First-principles data

PET-MAD-S 1.6 (machine-learned potential) gives the (001) surface of rock-salt PbTe (Fm-3m) (13.1 Å film) a surface energy of 0.2 J/m2.
DFT-PBE gives a (10-10)-oriented surface of Ga3LiNa2S3Se3 (P31m, trigonal) (5.6-Å-thick slab) (remark: doubtful: the cells may differ in a second way, such as a distortion that only some of them made, so their differences needn't come from the stated change) an ionization energy of 5.4 eV.